Simulation summary

crystal  case  functional  remark  ZPE-corrected barrier minus uncorrected barrier [eV]  prefactor of the rate constant at 300 °C [s⁻¹]
migration of the F atom deeper into tetragonal MoSi2 at its Si-terminated (112) surface  the most weakly bound atom of an adsorbed layer of 9.7 F atoms/nm² (8 per cell), with the others left on the surface, from its most stable site on the surface to that up to 2.15 Å deep  rev-vdW-DF2  not checked against measurements; a whole plane shifted sideways, so it may depend on the slab's size; a lower route may have been missed; rough, as the saddle is mainly a motion of other atoms  -0.02  3.2e+12